DFT (r2SCAN) gives Y2MgS3 (P-3m1) a D_calc of 4.10 g/cm^3, a formation energy ΔEcp relative to the most competing phases of 42 meV/atom, an E_coh per atom of 5.16 eV/atom and a Fermi-level density of states of 0.29 per eV per atom. r2SCAN+rVV10 gives Sc4Al2O (I4/mmm) a D_calc of 3.08 g/cm^3, a formation energy ΔEcp relative to the most competing phases of 124 meV/atom, an E_coh per atom of 5.04 eV/atom and a Fermi-level density of states of 0.17 per eV per atom. As measured, Nb5Ge3 (I4/mcm) has a density of 8.55 g/cm³ (W5Si3 type, X-ray density). r2SCAN+rVV10 gives Nb5Ge3 (I4/mcm) a D_calc of 8.49 g/cm^3, a formation energy ΔEcp relative to the most competing phases of -40 meV/atom, an E_coh per atom of 6.33 eV/atom and a Fermi-level density of states of 0.41 per eV per atom. Experiment gives Ba2YCu3O7 (Pmmm) a density of 6.39 g/cm³. r2SCAN+rVV10 predicts that Ba2YCu3O7 (No. 47) has a D_calc of 6.52 g/cm^3, a formation energy ΔEcp relative to the most competing phases of 0 meV/atom, an E_coh per atom of 5.29 eV/atom and a Fermi-level density of states of 0.19 per eV per atom.